Simulation summary

When Pd3 Sc1 Si2 in C2/m is calculated with r2SCAN, the mean Bader basin volume (Sc) is 11.6 Å³, the mean Bader basin volume (Pd) is 18.5 Å³ and the mean Bader basin volume (Si) is 13.9 Å³.
We ran r2SCAN on Ag2 C1 La8 Ru1 in P1̄ and found that its mean Bader basin volume (La) is 31.2 Å³, its mean Bader basin volume (Ru) is 30.4 Å³, its mean Bader basin volume (Ag) is 35.8 Å³ and its mean Bader basin volume (C) is 18.5 Å³.
When Ba2 Mo1 O6 Sr1 in P2₁/c is calculated with r2SCAN, the mean Bader basin volume (Ba) is 23.7 Å³, the mean Bader basin volume (Sr) is 15.5 Å³, the mean Bader basin volume (Mo) is 8.4 Å³ and the mean Bader basin volume (O) is 14.4 Å³.
When As1 La1 Pd1 Rh1 Sn1 in P4/nmm is calculated with r2SCAN, the mean Bader basin volume (La) is 22.2 Å³, the mean Bader basin volume (Rh) is 19.2 Å³, the mean Bader basin volume (Pd) is 22.0 Å³, the mean Bader basin volume (Sn) is 22.4 Å³ and the mean Bader basin volume (As) is 18.4 Å³.
We ran r2SCAN on La3Pd3Zn8 in Immm and found that its mean Bader basin volume (La) is 22.1 Å³, its mean Bader basin volume (Pd) is 20.7 Å³ and its mean Bader basin volume (Zn) is 17.4 Å³.
We ran r2SCAN on Cu3Ti-type Cu₃Sn and found that its mean Bader basin volume (Cu) is 12.7 Å³ and its mean Bader basin volume (Sn) is 18.2 Å³.
When ordered Rb₀.₅Li₀.₅YO₂ in Cmcm is calculated with r2SCAN, the mean Bader basin volume (Rb) is 22.9 Å³, the mean Bader basin volume (Li) is 2.8 Å³, the mean Bader basin volume (Y) is 13.0 Å³ and the mean Bader basin volume (O) is 16.2 Å³.
When Zr(C₂O₄)(OH)₂ in C2/c is calculated with r2SCAN, the mean Bader basin volume (Zr) is 9.7 Å³, the mean Bader basin volume (H) is 1.8 Å³, the mean Bader basin volume (C) is 5.0 Å³ and the mean Bader basin volume (O) is 14.8 Å³.
When zinc indium selenide (ZnIn₂Se₄) in P3m1 is calculated with r²SCAN+rVV10, the mean Bader basin volume (Zn) is 14.8 Å³, the mean Bader basin volume (In) is 18.9 Å³ and the mean Bader basin volume (Se) is 32.5 Å³.
When Au1 Sn1 Zn2 in Cm is calculated with r2SCAN, the mean Bader basin volume (Au) is 24.6 Å³, the mean Bader basin volume (Zn) is 15.3 Å³ and the mean Bader basin volume (Sn) is 23.8 Å³.
We ran r²SCAN+rVV10 on ordered Hf₀.₂Ti₀.₈Se₂ in P3̄m1 and found that its mean Bader basin volume (Hf) is 12.5 Å³, its mean Bader basin volume (Ti) is 9.6 Å³ and its mean Bader basin volume (Se) is 28.9 Å³.
We ran r2SCAN on Ba2 N2 O12 Si6 Sr1 in P3̄ and found that its mean Bader basin volume (Ba) is 24.4 Å³, its mean Bader basin volume (Sr) is 18.3 Å³, its mean Bader basin volume (Si) is 2.9 Å³, its mean Bader basin volume (O) is 16.4 Å³ and its mean Bader basin volume (N) is 15.1 Å³.